Computed values

## O-precovered Mo(110) (θ = 0.5 ML, threefold hollows, 2×1 structure), reaction HfCp(NMe2)3 → Hf(C5H5)(NMe2)2* + NMe2* (HfCp(NMe2)3 = (cyclopentadienyl)tris(dimethylamido)hafnium), 1.12 nm² cell
r²SCAN+rVV10 results
remark: crowded by its periodic images
Hf–N separation at the saddle point for the bond that breaks: 2.78 angstrom
minimum possible magnitude of the transition state's imaginary frequency: 35 cm⁻¹
ZPE correction to the transition-state energy, relative to the separated reactants: -0.01 eV

## amorphous Si₃N₄ surface with 4.3 F atoms and 4.3 NH groups per nm², reaction Hf(NEtMe)4 → Hf(NEtMe)3* + NEtMe* (opening one of the surface's Si-N bonds; Hf(NEtMe)4 = tetrakis(ethylmethylamido)hafnium), 1.16 nm² cell
r²SCAN+rVV10 results
remark: crowded by its periodic images; one patch of a glass that a learned potential made; the slab has a lower form
dTS(Hf–N) of the bond formed in the reaction: 2.15 angstrom
dTS(N–Si) of the bond formed in the reaction: 1.81 angstrom
Hf–N separation at the saddle point for the bond that breaks: 2.64 angstrom
N–Si separation at the saddle point for the bond that breaks: 2.61 angstrom
minimum possible magnitude of the transition state's imaginary frequency: 72 cm⁻¹